Simulation summary

Crystal & Space group & Method & n(Mn 3d) per atom summed over filled states & DOS-weighted average of E − E$_F$ over occupied Mn 3d states [eV] & n(Ni 3d) per atom summed over filled states & DOS-weighted average of E − E$_F$ over occupied Ni 3d states [eV] & n(Sb 5s) per atom summed over filled states & DOS-weighted average of E − E$_F$ over occupied Sb 5s states [eV] \\
\hline
MnNi$_{15}$Sb$_4$ & #123 & r²SCAN & 5.6 & -2.81 & 8.9 & -2.11 & 1.6 & -11.11 \\